[r²SCAN+rVV10] epsilon-Ag2O11V4: theoretical direct gap Eg^dir = 0.92 eV
[hybrid DFT (HSE06)] F2KNO in Pnma: theoretical direct gap Eg^dir = 5.15 eV
[hybrid DFT (HSE06)] AgAr2F6V in Fm-3m: theoretical direct gap Eg^dir = 2.99 eV
[HSEsol] vacancy-ordered double perovskite Br6Cs2Te: theoretical direct gap Eg^dir = 2.86 eV, ρ_calc = 4.48 g/cm^3